{"compound": "amorphous SiO2 with 4.1 OH per nm²", "system": "band of the scissor of CH2 bonded to C and Si (one mode per cell) at the reacting site after the step O-H* + Si(nPr)Cl3 → O-Si(nPr)Cl2* + HCl, 1.5 nm² cell", "method": "rev-vdW-DF2", "remark": "such values missed their lab check in r2SCAN+rVV10; one small patch, and a learned potential made the glass; the product may have lower forms", "harm. freq. [cm^-1]": 1382}
{"compound": "pristine Si(001)(2×1)", "system": "band of the umbrella of CH3 bonded to Si (one mode per cell) at the reacting site after the step SiH3CH3(g) → SiH2CH3* + H* (at the two atoms of one dimer (bare Si and bare Ge)), in-plane cell area of 2.4 nm²", "method": "PBEsol", "remark": "the product may have lower forms", "harm. freq. [cm^-1]": 1207}